C on Si's site next to a vacancy of Si in 4H-SiC in P63mc (4H polytype, charge -2, spin 1, on the hexagonal site of Si and the quasi-cubic site of Si, about C1 symmetry, nucleus: C with 3 Si at 1.80 to 1.81 Å, 3.39 Å from the atom with the most spin) was studied in HSE06, where its isotropic ¹³C hyperfine coupling constant equals 36.0 MHz, its ¹³C anisotropic hyperfine parameter b (A∥ = a + 2b) equals 14.1 MHz, its N↑ − N↓ in the atom's Voronoi cell equals 0.315 electrons, its PAW-sphere s spin population of the atom equals 0.015 electrons and its net p-electron spin within the atom's projector augmented-wave sphere equals 0.163 electrons.